Calculated properties

r2SCAN meta-GGA gives Zr3PdNi3P4 (space group Pm) a formation energy of -1.1 eV per atom.
GGA-PBEsol gives Sr8Te3SeH8 (space group C2/m) (remark: doubtful: it relaxed to a cell whose proportions differ from the given one's by over 8%) a volume of 21 Å³ per atom.
HSE06 hybrid DFT gives ordered In0.125Ga0.375Al0.5As (space group Pm) a theoretical widest gap near the Fermi level of 1.599 eV and a theoretical gap between filled and empty levels of 1.599 eV.
r²SCAN+rVV10 gives the (11-20) surface of FeCoNi2 (space group P-3m1) (7.4 Å film) a work function of 4.3 eV.
GGA-PBEsol predicts that a neutral vacancy on the Mg sublattice (V_{Mg}) (site 1 of 3) in Mg3Cd3S4Te2 (space group Pm) (24-atom cell, from the pure elements) has a formation energy of 4.5 eV.
r2SCAN meta-GGA gives Cu4PbGeS4Se2 (space group Cm) a density of states within about 0.4 eV of the Fermi level of 0.317 states/eV per atom and an energy of mixing from Cu2GeS2Se and Cu2PbS2Se in the Imm2 structure of 12.16 meV/atom.
r²SCAN+SOC gives Ti5InBi2 (space group I4/mcm) (remark: doubtful: it includes the strain energy of another functional's geometry) a formation energy of -0.2 eV per atom.
GGA-PBEsol predicts that LaPt4Au8 (space group I4/mmm) has a bulk modulus of 166 GPa.
DFT-LDA gives B substituting for C (site 2 of 3) in Zr7C3N4 (space group Cm) (1 in 9) (remark: doubtful: it includes the strain energy of another functional's geometry) a substitution energy of 1.1 eV.
HSE06 hybrid DFT gives the (010) surface of Sc6Sb5Te (space group C2/m) (6.2 Å film) (remark: doubtful: it includes the strain energy of another functional's geometry) a surface energy of 1.3 J/m².
SevenNet-0 (machine-learned potential) gives ordered ZnZr0.5Ti1.5O5 (space group Cm) a formation energy of -2.7 eV per atom.
r²SCAN+SOC gives substitutional Hf on the Ca site (Hf_{Ca}) (7-fold site) in CaGe2 (space group P-3m1) (1 in 12) a density of states within about 0.4 eV of the Fermi level of 0.274 states/eV per atom.
r2SCAN meta-GGA predicts that ordered In2Si0.75Ge0.25O (space group C2) has a formation energy of -0.5 eV per atom.
OFR2 gives BaPt2Al2 (space group P4/nmm) a density of states within about 0.4 eV of the Fermi level of 0.559 states/eV per atom.
HSEsol predicts that a neutral vacancy on the Nb sublattice (V_{Nb}) (site 1 of 2) in ordered TiTa0.5Nb0.5C (space group P3m1) (48-atom cell) has a density of states within about 0.4 eV of the Fermi level of 0.542 states/eV per atom.
optPBE-vdW predicts that a film with its surfaces parallel to the (100) planes of Fe10Si (about 10 Å thick, with Ni for the outermost Fe) has a density of states within about 0.2 eV of the Fermi level of 1.042 states/eV per atom, a spin polarisation near the Fermi level of -26.04 % and a largest spin moment on one atom of 2.718 μB.
HSE06 hybrid DFT gives substitutional Ti on the Sc site (Ti_{Sc}) in a sheet of ScI3 (1 in 8) a substitution energy of 1.7 eV.
DFT-LDA gives Sr4Ni4Sn2Si5Ge (space group Cm) (remark: doubtful: it includes the strain energy of another functional's geometry) an energy of mixing from Sr2Ni2SnSi3 and Sr2Ni2SnGe3 in the Cm structure of -3.909 meV/atom.
DFT-LDA predicts that a neutral vacancy on the S sublattice (V_{S}) (next to 1 Mn) in MnTe2S6 (space group C2/m) (27-atom cell, from the pure elements) (remark: doubtful: it includes the strain energy of another functional's geometry) has a formation energy of 1.2 eV.
GGA-PBEsol gives a neutral vacancy on the Sn sublattice (V_{Sn}) in SrSnGeO5 (space group C2/c) (32-atom cell) (remark: doubtful) a largest spin moment on one atom of 0.984 μB.
HSE06 hybrid DFT predicts that Ag4In4Te3Se5 (space group P1) has a volume of 30 Å³ per atom.
GGA-PBEsol predicts that a neutral Co-on-S antisite in Ti3CoS6 (space group R-3) (30-atom cell) has a density of states within about 0.4 eV of the Fermi level of 0.553 states/eV per atom, a spin polarisation near the Fermi level of -9.68 %, a net spin moment of the cell of 2.605 μB and a largest spin moment on one atom of 1.710 μB.
r2SCAN meta-GGA gives substitutional Pb on the Sn site (Pb_{Sn}) (next to 1 Ge and 3 Si) in ordered Si0.5Ge0.1875Sn0.3125 (space group P1) (1 in 10) a substitution energy of 0.5 eV.
GGA-PBEsol gives Cl substituting for F (site 5 of 5) in AgSeF5 (space group Cc) (5% Cl) a theoretical widest gap near the Fermi level of 2.429 eV and a theoretical gap between filled and empty levels of 2.429 eV.